diamond cubic Si (space group Fd-3m), interstitial Ca, charge +1, spin 1/2, about C3v symmetry, nucleus: Ca with 10 Si at 2.55 to 2.83 Å, part of the defect and with the most spin by HSE06 (remark: probably depends on the cell's size; the isotropic part lacks core polarization) => principal ⁴³Ca hyperfine value (smallest in size) 0.16 MHz, principal ⁴³Ca hyperfine value (middle in size) 0.16 MHz, principal ⁴³Ca hyperfine value (largest in size) -0.98 MHz